{"compound": "GdNiSi", "space_group": "I41md, No. 109", "method": "SevenNet-0 (machine-learned potential)", "elastic stiffness constant C44 [GPa]": 29.77, "Poisson's ratio (Voigt–Reuss–Hill average)": 0.375, "isotropic aggregate V_P [km/s]": 4.268, "transverse elastic wave velocity in the polycrystal [km/s]": 1.910, "Debye temperature Θ_D from the average sound velocity [K]": 242.7}
{"compound": "CoNi8", "space_group": "I4/mmm", "method": "EAM (force field)", "elastic stiffness constant C44 [GPa]": 122.0, "Poisson's ratio (Voigt–Reuss–Hill average)": 0.299, "isotropic aggregate V_P [km/s]": 5.708, "transverse elastic wave velocity in the polycrystal [km/s]": 3.054, "Debye temperature Θ_D from the average sound velocity [K]": 457.7}
{"compound": "Ag2BaSe4Tl", "space_group": "I-42m, No. 121", "method": "PET-OMAD-S (machine-learned potential)", "elastic stiffness constant C44 [GPa]": 12.86, "Poisson's ratio (Voigt–Reuss–Hill average)": 0.335, "isotropic aggregate V_P [km/s]": 3.131, "transverse elastic wave velocity in the polycrystal [km/s]": 1.561, "Debye temperature Θ_D from the average sound velocity [K]": 174.3}
{"compound": "YSc2SiC", "space_group": "P4/mmm", "method": "MACE-MPA-0 (machine-learned potential)", "elastic stiffness constant C44 [GPa]": 61.79, "Poisson's ratio (Voigt–Reuss–Hill average)": 0.199, "isotropic aggregate V_P [km/s]": 7.103, "transverse elastic wave velocity in the polycrystal [km/s]": 4.356, "Debye temperature Θ_D from the average sound velocity [K]": 537.7}
{"compound": "Y3PdMg2", "space_group": "P4/mmm", "method": "PET-OMat-S (machine-learned potential)", "elastic stiffness constant C44 [GPa]": 27.51, "Poisson's ratio (Voigt–Reuss–Hill average)": 0.316, "isotropic aggregate V_P [km/s]": 4.115, "transverse elastic wave velocity in the polycrystal [km/s]": 2.132, "Debye temperature Θ_D from the average sound velocity [K]": 242.1}
{"compound": "BaSe2Te", "space_group": "P-421m, No. 113", "method": "MACE-MPA-0 (machine-learned potential)", "elastic stiffness constant C44 [GPa]": 13.18, "Poisson's ratio (Voigt–Reuss–Hill average)": 0.293, "isotropic aggregate V_P [km/s]": 2.896, "transverse elastic wave velocity in the polycrystal [km/s]": 1.566, "Debye temperature Θ_D from the average sound velocity [K]": 164.6}
{"compound": "Pt8V", "space_group": "I4/mmm, No. 139", "method": "PET-OMat-S (machine-learned potential)", "elastic stiffness constant C44 [GPa]": 101.2, "Poisson's ratio (Voigt–Reuss–Hill average)": 0.365, "isotropic aggregate V_P [km/s]": 4.153, "transverse elastic wave velocity in the polycrystal [km/s]": 1.916, "Debye temperature Θ_D from the average sound velocity [K]": 259.1}
{"compound": "In3La3Te8Zr", "space_group": "R-3m, No. 166", "method": "DFT-r2SCAN", "elastic stiffness constant C44 [GPa]": 20.99, "Poisson's ratio (Voigt–Reuss–Hill average)": 0.209, "isotropic aggregate V_P [km/s]": 2.948, "transverse elastic wave velocity in the polycrystal [km/s]": 1.788, "Debye temperature Θ_D from the average sound velocity [K]": 175.2}
{"compound": "Co3Ge2Nb", "space_group": "P4/mmm, No. 123", "method": "SevenNet-0 (machine-learned potential)", "elastic stiffness constant C44 [GPa]": 2.11, "Poisson's ratio (Voigt–Reuss–Hill average)": 0.477}
{"compound": "AgLiN2Pb", "space_group": "P-4m2, No. 115", "method": "DFT (LDA)", "elastic stiffness constant C44 [GPa]": 30.29, "Poisson's ratio (Voigt–Reuss–Hill average)": 0.334, "isotropic aggregate V_P [km/s]": 4.216, "transverse elastic wave velocity in the polycrystal [km/s]": 2.104, "Debye temperature Θ_D from the average sound velocity [K]": 287.8}
{"compound": "Sn3CuAu2", "space_group": "R-3c", "method": "SevenNet-l3i5 (machine-learned potential)", "elastic stiffness constant C44 [GPa]": 18.93, "Poisson's ratio (Voigt–Reuss–Hill average)": 0.398, "isotropic aggregate V_P [km/s]": 3.105, "transverse elastic wave velocity in the polycrystal [km/s]": 1.280, "Debye temperature Θ_D from the average sound velocity [K]": 153.0}
{"compound": "C2SiZr", "space_group": "R3m, No. 160", "method": "SevenNet-0 (machine-learned potential)", "elastic stiffness constant C44 [GPa]": 25.06, "Poisson's ratio (Voigt–Reuss–Hill average)": 0.374, "isotropic aggregate V_P [km/s]": 7.496, "transverse elastic wave velocity in the polycrystal [km/s]": 3.367, "Debye temperature Θ_D from the average sound velocity [K]": 476.6}
{"compound": "AlLiNiSc", "space_group": "F-43m, No. 216", "method": "DFT-PBEsol", "elastic stiffness constant C44 [GPa]": 61.68, "Poisson's ratio (Voigt–Reuss–Hill average)": 0.257, "isotropic aggregate V_P [km/s]": 6.478, "transverse elastic wave velocity in the polycrystal [km/s]": 3.707, "Debye temperature Θ_D from the average sound velocity [K]": 505.2}
{"compound": "GaGe4La4Sn", "space_group": "P4/m, No. 83", "method": "PET-OMat-S (machine-learned potential)", "elastic stiffness constant C44 [GPa]": 42.04, "Poisson's ratio (Voigt–Reuss–Hill average)": 0.308, "isotropic aggregate V_P [km/s]": 3.702, "transverse elastic wave velocity in the polycrystal [km/s]": 1.950, "Debye temperature Θ_D from the average sound velocity [K]": 218.9}
{"compound": "InNi4Si3Y2", "space_group": "P-4m2, No. 115", "method": "SevenNet-l3i5 (machine-learned potential)", "elastic stiffness constant C44 [GPa]": 43.70, "Poisson's ratio (Voigt–Reuss–Hill average)": 0.362, "isotropic aggregate V_P [km/s]": 5.369, "transverse elastic wave velocity in the polycrystal [km/s]": 2.500, "Debye temperature Θ_D from the average sound velocity [K]": 333.6}
{"compound": "CuNiTi4", "space_group": "P4/mmm, No. 123", "method": "MACE-MPA-0 (machine-learned potential)", "elastic stiffness constant C44 [GPa]": 85.53, "Poisson's ratio (Voigt–Reuss–Hill average)": 0.338, "isotropic aggregate V_P [km/s]": 6.155, "transverse elastic wave velocity in the polycrystal [km/s]": 3.044, "Debye temperature Θ_D from the average sound velocity [K]": 411.8}